{"compound": "fragmentation of a free CBr molecule into the C⁻ anion and atomic bromine upon electron capture", "method": "CCSD(T)//ωB97X-D3(BJ)", "remark": "not checked against measurements", "0 K thermochemical threshold energy [eV]": 2.08}
{"compound": "bare TiN (100) substrate", "system": "surface Ti atom (bonded to 5 N, and to N of the adsorbate; 0.1 Å below the adsorbate-free surface's top heavy atom) beside intact adsorbed imidazole, coverage 0.86 × 10¹⁴ cm⁻²", "method": "PBEsol ΔSCF on r2SCAN+rVV10 geometries", "remark": "its lab check passed, but had no case like this; the hole is probably overscreened in this small cell", "Ti 2p3/2 core-level shift with respect to the substrate line [eV]": 0.12}
{"compound": "otherwise H-covered Si(001)-2×1", "system": "band of the Si-H stretch of SiH bonded to Ge and two Si (one mode per cell) at the reacting site after the step Cl* + H* → HCl(g) (with one atom from each of two neighbouring top atoms that aren't dimerised (SiH-Cl and GeH-H); each site atom also has an outer H), 2.4 nm² cell", "method": "GGA-PBEsol", "remark": "not checked against measurements; the product may have lower forms; rough, from few k-points", "in-plane IR intensity per cell (x + y) [km/mol]": 18}
{"compound": "pair of bare Ru(0001) and, as its reference, amorphous TiO2 with 4.1 OH/nm²", "system": "initial uptake of (ethylcyclopentadienyl)(pyrrolyl)ruthenium with no inhibitor, P_prec = 10 Pa", "method": "transition-state theory on rev-vdW-DF2//r2SCAN+rVV10 (no better than guessing on published processes)", "remark": "this method missed its lab check on sticking probabilities; first steps on ideal surfaces, not a film's selectivity; one patch of a glass that a learned potential made; this approach missed its lab check on selectivity; uptake on Ru(0001) may be too high", "log10 of the ratio of the uptake rate on Ru(0001) to that on TiO2 at 150 °C": 0.3}
{"compound": "reaction NbH3Cp2* + H* → NbH3(Cp)* + CpH* on Si-terminated NbSi2(10-12)", "method": "r2SCAN+rVV10//rev-vdW-DF2", "remark": "this method puts whole depositions too far uphill; the surface itself rearranges", "ΔEr (each adsorbed species calculated separately) [eV]": -1.54}
{"compound": "gas-phase dissociative electron attachment e⁻ + YCl2(NHMe) → YCl2⁻ + NHMe", "method": "B2GP-PLYP-D3(BJ)//ωB97X-D3(BJ)", "remark": "not checked against measurements", "0 K thermochemical threshold energy [eV]": 2.45}
{"compound": "alpha-Al2O3", "space_group": "R-3c", "system": "interstitial Ir, net spin 0 μB at charge +1 and 1 μB at charge 0", "method": "DD-r2SCAN", "remark": "one charge is never the lowest (negative U); such values missed their lab check", "vertical photoluminescence energy for electron capture at charge +1 [eV]": 1.40, "E_opt (vertical), electron photoionization to the conduction band from charge 0 [eV]": 5.88, "photon energy of vertical emission on hole capture at charge 0, if radiative [eV]": 4.26, "vertical photoionization energy for hole emission from charge state +1 [eV]": 8.74}
{"compound": "bixbyite In2O3", "space_group": "Ia-3", "system": "interstitial N", "method": "HSE", "dNN(N–O) at q = +3 [Å]": 1.25, "dNN(N–O) at q = +2 [Å]": 1.34, "dNN(N–O) at q = +1 [Å]": 1.24, "dNN(N–O) at q = 0 [Å]": 1.34}
{"compound": "Sb adatom defect in free-standing monolayer phosphorene", "method": "HSE", "remark": "such values missed their lab check", "(+1/0) defect level above the top of the valence band [eV]": 0.72, "(+1/0) defect level below the bottom of the conduction band [eV]": 0.88, "Fermi-level position of the +1/0 charge-state transition, with the vacuum level as zero [eV]": -4.74, "(0/-1) defect level above the top of the valence band [eV]": 1.48, "(0/-1) defect level below the bottom of the conduction band [eV]": 0.11, "Fermi-level position of the 0/-1 charge-state transition, with the vacuum level as zero [eV]": -3.97}
{"compound": "wurtzite AlN with Sc on 16.7% of the cation sites, with the dopants confined to every second basal plane", "system": "stress-free, Al40Sc8N48 cell", "method": "LDA", "remark": "the same calculation in r2SCAN+rVV10 missed its lab check", "thickness-extensional coupling factor squared, k_t² [%]": 12.5}
{"compound": "α-In2Se3-type monolayer of Ga2Se3 in its polar form", "system": "the polar form is taken with its fourfold metal below and sixfold above, doped by two symmetric gates, carriers at 300 K, atoms held fixed, steps are vacuum above minus below, each extrapolated to the plane midway between the outermost atoms", "method": "PBEsol with spin-orbit coupling", "remark": "not checked against measurements", "electrostatic potential jump at a sheet hole density of 10×10¹³ cm⁻² [mV]": -963.8, "electrostatic potential jump at a sheet hole density of 3×10¹³ cm⁻² [mV]": -1112.2, "electrostatic potential jump at a sheet hole density of 1×10¹³ cm⁻² [mV]": -1152.6, "electrostatic potential difference across the undoped stack [mV]": -1172.4, "step in electrostatic potential with 1×10¹³ excess electrons per cm² [mV]": -1166.7, "step in electrostatic potential with 3×10¹³ excess electrons per cm² [mV]": -1160.3}
{"compound": "L10 PtZn", "space_group": "P4/mmm", "system": "averaged over orientations, single crystal with fully diffuse surfaces", "method": "r2SCAN + a Boltzmann size-effect model", "remark": "not checked against measurements; its bulk resistivity comes from a calculation that missed its lab check", "resistivity of a 5 nm wide square wire at 295 K [μΩ·cm]": 24.8, "resistivity of a 10 nm wide square wire at 295 K [μΩ·cm]": 14.2, "resistivity of a 20 nm wide square wire at 295 K [μΩ·cm]": 8.72, "resistivity of a 50 nm wide square wire at 295 K [μΩ·cm]": 5.35}
{"compound": "hydroxylated α-cristobalite SiO2(101) with 4.9 single silanols per nm²", "system": "reaction O-SiMe3* + OH → O-SiMe2(OH)* + Me (ligand's substitution by a radical; following O-H* + SiMe3(NMe2) → O-SiMe3* + HNMe2; the grafted Si is bonded to one O of the surface), in-plane supercell area 1.63 nm²", "method": "RPBE//r2SCAN+rVV10", "remark": "not checked against measurements", "reactant adsorption energy (negative if bound) [eV]": 0.16, "reaction energy from separated reactants to separated products, best site found [eV]": -1.94}
{"compound": "amorphous indium gallium zinc oxide with an atomic ratio of In:Ga:Zn = 2:3:1", "system": "H atom (of a hydroxyl; nearest O at 1.004 and 1.64 Å; its O has Ga at 1.90 Å (which has 4 O), In at 2.12 Å (6 O)) at interstitial H (charge -1; as a hydroxyl; nearest metals Ga at 2.5 Å, In at 2.5 Å, Ga at 2.6 Å, Ga at 3.0 Å and Ga at 3.0 Å)", "method": "HSE06 on r2SCAN geometries", "remark": "such values missed their lab check, which had only other elements; a learned potential made the glass; it may ionize in a larger cell; metals trap two of the electrons, and in HSE06 such forms are almost never as stable as charge +1", "²H C_Q [MHz]": 0.180, "ηQ": 0.08}
{"compound": "amorphous indium gallium zinc oxide with an atomic ratio of In:Ga:Zn = 3:1:1", "system": "O atom (of a hydroxyl; neighbours In at 2.14 Å (which has 6 O), In at 2.34 Å (6 O), In at 2.43 Å (5 O); H at 0.969 Å; 0.97 Å from the defect) at interstitial H (charge +1; as a hydroxyl; nearest metals In at 2.5 Å, In at 2.8 Å, In at 2.9 Å, In at 3.1 Å and In at 3.1 Å), smeared by 1 eV, energy axis anchored to the peak position measured for ZnO", "method": "r2SCAN with half a core hole", "remark": "not checked against measurements; a learned potential made the glass", "cross section at the 1st of 4 maxima in the O K-edge NEXAFS spectrum [Mb]": 0.92, "cross section at the 2nd of 4 maxima in the O K-edge NEXAFS [Mb]": 0.91, "σ_abs at the 3rd of 4 O K-edge peaks [Mb]": 0.97, "cross section at the 4th of 4 maxima in the O K-edge XANES [Mb]": 0.57}
{"compound": "reaction HiPr-amd* → iPr-amd* + H* on Ni-terminated δ-Ni2Si(100) (axes b < a < c)", "system": "HiPr-amd: N,N'-diisopropylacetamidine, iPr-amd: N,N'-diisopropylacetamidinate", "method": "RPBE//rev-vdW-DF2", "activation energy from the adsorbed reactant [eV]": 1.10, "transition-state level on the energy profile, with the gas-phase reactant as zero [eV]": 0.84}
{"compound": "reaction Al(N(CH3)2)(acac)* → Al(N(CH3)2)* + acac* on Al-terminated RuAl(100)", "system": "acac: acetylacetonate", "method": "optB88-vdW//rev-vdW-DF2", "remark": "the same calculation in rev-vdW-DF2 missed its lab check", "activation energy from the adsorbed reactant [eV]": 1.65}
{"compound": "wet-etch step in which aqueous H2PO4⁻ breaks the Si-O bond of the SiO2 cluster model SiF3-OSiH3", "system": "3 additional explicit water molecules, 1 M etchant, associative mechanism", "method": "ωB97M-V/C-PCM//B3LYP-D4", "remark": "this method missed its lab check", "Gibbs free energy of activation ΔG‡ at 25 °C for the greatest climb from the reactants or any previously reached minimum [kJ/mol]": 28.5, "log₁₀(k_TST/s⁻¹) per bond (25 °C, [etchant] = 1 M)": 7.8}
{"compound": "(21-31) boundary between twin-related grains of close-packed hexagonal Re", "method": "r2SCAN + Landauer transport", "remark": "this method missed its lab check", "AR [fΩ m²]": 1.52, "mean electron reflectance [%]": 63.3, "Landauer G/A [×10¹⁵ S/m²]": 0.4150}
{"compound": "gas-phase DEA reaction SnH3(NiPr2) + e⁻ → SnH2(NiPr2)⁻ + H", "method": "PBE0-D3(BJ)//ωB97X-D3(BJ)", "remark": "not checked against measurements", "0 K thermochemical threshold energy [eV]": 1.08}
{"compound": "beta-MoSi2", "space_group": "P6222, No. 180", "system": "Mg at an interstitial site", "method": "HSE", "remark": "this charge state isn't settled", "dNN(Mg–Si) at q = +2 [Å]": 2.25, "dNN(Mg–Si) at q = +1 [Å]": 2.27}
{"compound": "gas-phase reaction Fe(acac)2 → Fe(acac) + acac", "system": "acac: acetylacetonato", "method": "a collision-limit estimate on ωB97M(2)//PBE0-D3(BJ)", "remark": "not checked against measurements; a ground state's spin is unsure", "upper-bound log10 k(p→∞) at 200 °C, with k in s⁻¹": -31.8, "upper-bound log10 k(p→∞) at 300 °C, with k in s⁻¹": -22.6, "upper-bound log10 k(p→∞) at 400 °C, with k in s⁻¹": -16.2}
{"compound": "β-Ga2O3:F (C2/m, [F] = 9.5×10²⁰ cm⁻³, on 1.67% of O sites)", "system": "periodically repeated neutral dopants, site with 3 Ga neighbors (1 tetrahedrally coordinated), r2SCAN lattice constants of the pristine host, site symmetry m, no SOC", "method": "LAK on r2SCAN geometries", "remark": "not checked against measurements; another form is close in energy, and other methods may prefer it", "penetration of the Fermi level into the rigid conduction band of the undoped host filled with as many electrons [eV]": 1.024, "DOS at the Fermi level in the rigid-band approximation (undoped host, same electron density) [per eV per cm³]": 1.7e+21}
{"compound": "a-Zn2SiO4", "system": "reaction Si-O + HF → Si-F + H-O of one molecule with one Si-O bond, site-averaged over 3 representative bonds", "method": "PBE0-D3(BJ) on r2SCAN+rVV10 geometries", "remark": "the same calculation in r2SCAN+rVV10 missed its lab check on reaction energies; a learned potential made the glass; the search is unsure in glasses with a metal; many such bonds gave no path; at some sites the attacked bond doesn't fully break", "reaction energy relative to the gas-phase molecule and the pristine glass (negative = exothermic) [eV]": -0.14}